DFT results

Formula	Symmetry	System	Functional	Remark	Result
MoGe2O6(001) surface	C2/c	film thickness 10.6 Å	PBEsol+DMFT	-	maximum long-time d-shell magnetic moment in the paramagnetic phase 0.903 μB; maximum short-time (τ = 0) d-shell moment 1.655 μB
Y2MnS4	Cmc21	-	PBEsol+DMFT	not the ground state	maximum long-time d-shell magnetic moment in the paramagnetic phase 4.765 μB; maximum short-time (τ = 0) d-shell moment 4.789 μB
Nb2WTiO8	Cmmm	(010) surface, 6.9 Å film	PBEsol+DMFT	-	maximum long-time d-shell magnetic moment in the paramagnetic phase 0.221 μB; maximum short-time (τ = 0) d-shell moment 1.444 μB; m*/m_band 1.186
MoSi2-type Au2Al	I4/mmm	nickel replacing aluminum, 1 of 9 replaced	PBEsol+DMFT	-	maximum long-time d-shell magnetic moment in the paramagnetic phase 0.315 μB; maximum short-time (τ = 0) d-shell moment 0.971 μB
NiAu2	I4/mmm	platinum replacing gold, 1 of 18 replaced	PBEsol+DMFT	-	maximum long-time d-shell magnetic moment in the paramagnetic phase 0.459 μB; maximum short-time (τ = 0) d-shell moment 1.014 μB
Zr3Rh2NiGa3(10-10) surface	P-62m	film thickness 6.2 Å	PBEsol+DMFT	-	maximum long-time d-shell magnetic moment in the paramagnetic phase 0.087 μB; maximum short-time (τ = 0) d-shell moment 1.222 μB; m*/m_band 1.045
MnCo2Ge	Fm-3m	As substituting for Mn, 25% As	PBEsol+DMFT	-	maximum long-time d-shell magnetic moment in the paramagnetic phase 3.488 μB; maximum short-time (τ = 0) d-shell moment 3.650 μB
TiPdGe	F-43m	neutral Ge-on-Ti antisite, 24-atom cell	PBEsol+DMFT	-	maximum long-time d-shell magnetic moment in the paramagnetic phase 0.102 μB; maximum short-time (τ = 0) d-shell moment 1.617 μB
MnNi5Se8	I-4m2	-	PBEsol+DMFT	-	maximum long-time d-shell magnetic moment in the paramagnetic phase 1.865 μB; maximum short-time (τ = 0) d-shell moment 2.733 μB
H2MnOCl2	Pnma	nitrogen replacing oxygen, 1 of 8 replaced	PBEsol+DMFT	-	maximum long-time d-shell magnetic moment in the paramagnetic phase 4.871 μB; maximum short-time (τ = 0) d-shell moment 4.883 μB
BaRh2GeP(100) surface	I4mm	film thickness 4.0 Å	PBEsol+DMFT	-	maximum long-time d-shell magnetic moment in the paramagnetic phase 0.056 μB; maximum short-time (τ = 0) d-shell moment 1.157 μB; m*/m_band 1.059
Co2PdCu3Sn2	Fmmm	-	PBEsol+DMFT	-	maximum long-time d-shell magnetic moment in the paramagnetic phase 0.707 μB; maximum short-time (τ = 0) d-shell moment 1.514 μB; m*/m_band 1.869
SrCo2Ga2	I4/mmm	-	PBEsol+DMFT	-	maximum long-time d-shell magnetic moment in the paramagnetic phase 0.161 μB; maximum short-time (τ = 0) d-shell moment 1.412 μB
wurtzite-stannite Cu2ZnGeS4	Pmn21	Co substituting for Cu, 25% Co	PBEsol+DMFT	-	maximum long-time d-shell magnetic moment in the paramagnetic phase 1.895 μB; maximum short-time (τ = 0) d-shell moment 1.970 μB
AuCoF6	-	sheet	PBEsol+DMFT	-	maximum long-time d-shell magnetic moment in the paramagnetic phase 3.767 μB; maximum short-time (τ = 0) d-shell moment 3.797 μB
Mo2V2STe7	P3m1	Al substituting for V (6-fold site), 1 in 6	PBEsol+DMFT	-	maximum long-time d-shell magnetic moment in the paramagnetic phase 1.245 μB; maximum short-time (τ = 0) d-shell moment 2.202 μB
V3FeGaSe8	R3m	neutral vanadium vacancy, 26-atom simulation cell	PBEsol+DMFT	doubtful: the cells may differ in a second way, such as a distortion that only some of them made, so their differences needn't come from the stated change	maximum long-time d-shell magnetic moment in the paramagnetic phase 1.865 μB; maximum short-time (τ = 0) d-shell moment 2.338 μB
Mn2IrSi	F-43m	(110) surface, 6.1 Å film	PBEsol+DMFT	-	maximum long-time d-shell magnetic moment in the paramagnetic phase 3.542 μB; maximum short-time (τ = 0) d-shell moment 3.706 μB
CoPt4	C2/m	-	PBEsol+DMFT	-	maximum long-time d-shell magnetic moment in the paramagnetic phase 1.657 μB; maximum short-time (τ = 0) d-shell moment 1.925 μB
CaNiSi2(001) surface	Cmcm	film thickness 3.9 Å	PBEsol+DMFT	-	maximum long-time d-shell magnetic moment in the paramagnetic phase 0.067 μB; maximum short-time (τ = 0) d-shell moment 0.960 μB; m*/m_band 1.113
YFe2BSi	I4mm	neutral B vacancy, 25-atom cell	PBEsol+DMFT	-	maximum long-time d-shell magnetic moment in the paramagnetic phase 1.595 μB; maximum short-time (τ = 0) d-shell moment 2.221 μB
Ca3LaTi4O12	Pm	hafnium replacing titanium (site 2 of 2), 1 of 8 replaced	PBEsol+DMFT	-	maximum long-time d-shell magnetic moment in the paramagnetic phase 0.144 μB; maximum short-time (τ = 0) d-shell moment 1.205 μB
CoNi3Al3	Imm2	(100) surface, 4.0 Å film	PBEsol+DMFT	-	maximum long-time d-shell magnetic moment in the paramagnetic phase 1.127 μB; maximum short-time (τ = 0) d-shell moment 1.656 μB; m*/m_band 2.421
Y2IrNiB2N2	P-4m2	neutral yttrium self-interstitial, 32-atom simulation cell	PBEsol+DMFT	-	maximum long-time d-shell magnetic moment in the paramagnetic phase 0.000 μB; maximum short-time (τ = 0) d-shell moment 1.048 μB